With r2SCAN meta-GGA, we obtain for a Si dopant on an Y site paired with an O interstitial in C-type O3Y2 (defect charge -1, Y site with CN = 6, host d(Y–O) = 2.25–2.33 Å) (remark: such values missed their lab check, which had only other elements) an initial-state Y 3d binding-energy shift from the perfect crystal (one atom 3.0 Å from the defect's centre) of -0.03 eV, an initial-state Y 3d binding-energy shift from the perfect crystal (one atom 3.1 Å from the defect's centre, the lower in value of 2 sorts there) of -0.03 eV, an initial-state Y 3d binding-energy shift from the perfect crystal (one atom 3.1 Å from the defect's centre, the higher in value of 2 sorts there) of 0.13 eV, an initial-state Y 3d binding-energy shift from the perfect crystal (one atom 3.7 Å from the defect's centre) of -0.17 eV, an initial-state Y 3d binding-energy shift from the perfect crystal (one atom 3.8 Å from the defect's centre) of -0.05 eV and an initial-state Y 3d binding-energy shift from the perfect crystal (one atom 4.5 Å from the defect's centre) of -0.62 eV.